Pb4CGe3 [Amm2, #38] was studied in LDA, where its Debye temperature (elastic) equals 194.6 K.
Al6PAs3Sb2 [Pmm2, #25] was studied in PET-MAD-S 1.6+D3(BJ) (machine-learned potential), where its Debye temperature (elastic) equals 358.5 K.
Within PET-OMAD-S (machine-learned potential), ordered Ga0.5Al0.5As0.5Sb0.5 [Pmm2, #25] is found to have a Debye temperature (elastic) of 292.5 K.
Within Tersoff (force field), ordered Si0.5Ge0.5 [Pm, #6] is found to have a Debye temperature (elastic) of 449.8 K.
AuInO2 [R-3m] was studied in PBEsol, where its Debye temperature (elastic) equals 257.3 K.
Within PBE, LiScBi2O7 [C2] is found to have a Debye temperature (elastic) of 326.3 K.
ZnSiN2 [R-3m, #166] was studied in PBEsol, where its Debye temperature (elastic) equals 752.5 K.
CsCl-type RuSi [Pm-3m] was studied in PET-OMAD-S (machine-learned potential), where its Debye temperature (elastic) equals 520.1 K.
L12 MnPd3 was studied in PBEsol, where its Debye temperature (elastic) equals 353.0 K.
MnZnS2 [Cm, #8] was studied in PBE, where its Debye temperature (elastic) equals 308.3 K.
Within PBEsol, ordered Cd0.5Hg0.5Se [R3m, #160] is found to have a Debye temperature (elastic) of 159.1 K.
Within PBEsol, Na2Zn2CSe [P4mm, #99] is found to have a Debye temperature (elastic) of 294.4 K.
Within r2SCAN, β-HgS is found to have a Debye temperature (elastic) of 159.6 K. As measured, HgS (phase not stated) has a Debye temperature of 152 K (calorimetric, extrapolated to 0 K).
Within PBEsol, Co [Fm-3m, #225] is found to have a Debye temperature (elastic) of 533.0 K. In experiments on Co (Fm-3m), the Debye temperature is 410 K (cubic).
Within PBE, Cd2ZnSeTe2 [P3m1, #156] is found to have a Debye temperature (elastic) of 182.9 K.
Within PBEsol, TaC [P-6m2, #187] (fixed TaN cell) is found to have a Debye temperature (elastic) of 509.3 K. When unstrained TaC (NaCl type, Fm-3m) is measured, the Debye temperature is 459 K (298 K, diffraction, X-ray Debye-Waller factors).
fcc Ti was studied in AM05, where its Debye temperature (elastic) equals 352.5 K. Experimentally, Ti (phase not stated) has a Debye temperature of 420 K (mostly from low-temperature calorimetry).
Within PBE+D4, InGaN2 [P3m1] is found to have a Debye temperature (elastic) of 454.9 K.
BaLi2Se2 [I4/mmm] was studied in WC, where its Debye temperature (elastic) equals 277.6 K.
TiWCN [R3m, #160] was studied in PW91, where its Debye temperature (elastic) equals 609.6 K.
MoO2Se [P4/mmm, #123] was studied in PBE, where its Debye temperature (elastic) equals 492.0 K.
ScNbS4 [I-4, #82] was studied in PBEsol, where its Debye temperature (elastic) equals 153.6 K.
L12 TiZn3 was studied in PBE, where its Debye temperature (elastic) equals 339.4 K.
Ga4Al4N7As [Cm] was studied in PET-OMat-S (machine-learned potential), where its Debye temperature (elastic) equals 613.2 K.